Calculated properties

According to r2SCAN on HSE06 geometries, a Cl–Ti defect pair (Cl_{C}–Ti_{Si}) in 4H-SiC (4H polytype, charge +2, spin 1/2, on the quasi-cubic site of C and the quasi-cubic site of Si, about Cs symmetry, nucleus: C with 3 Si at 1.83 to 1.88 Å and 1 Ti at 1.96 Å, 1.96 Å from the atom with the most spin) (remark: in a test radical the isotropic part was over 25% off the all-electron value) has a ¹³C isotropic hyperfine parameter a_iso of -10.1 MHz and a dipolar ¹³C hyperfine coupling constant T (A∥ = a_iso + 2T) of 0.49 MHz.

At the hybrid DFT (HSE06) level, a Be–vacancy defect pair (Be_{C}–Va_{C}) in cubic diamond (C) (charge +1, spin 1/2, about Cs symmetry, nucleus: C with 3 C at 1.51 to 1.53 Å and 1 Be at 1.95 Å, 2.67 Å from the atom with the most spin, mean of 2 alike) (remark: may not be the lowest state of this charge) shows a ¹³C isotropic hyperfine parameter a_iso of 25.2 MHz, a dipolar ¹³C hyperfine coupling constant T (A∥ = a_iso + 2T) of 6.14 MHz, an atomic spin population (Voronoi partitioning) of 0.054 electrons, an integrated s spin density inside the atomic PAW sphere of 0.004 electrons and a p-projected spin magnetization within the atom's PAW sphere of 0.031 electrons.